Simulation summary

The complex formed by a fluorine substitutional on oxygen and a carbon substitutional on oxygen in HfZrO4 (HZO) in Pc (polar orthorhombic phase, Hf and Zr in alternate (001) planes, charge 0, spin 1/2, on the O site with 1 Hf and 2 Zr at a mean 2.11 Å and the O site with 2 Hf and 2 Zr at a mean 2.19 Å, about C1 symmetry, nucleus: O with 2 Zr at 2.00 to 2.19 Å and 1 Hf at 2.16 Å, 2.81 Å from the atom with the most spin) was studied in HSE06 (remark: this charge is never the stable one), where its p-orbital spin population in the atom's PAW sphere equals 0.014 electrons.